Calculated properties

Compound & Space group & Case & Method & Cell volume per atom [Å3/atom] \\
\hline
Al1 Cu1 Ru2 & Pmn2$_1$ & under biaxial strain of +4.5% in the (001) plane & PBEsol & 13.7 \\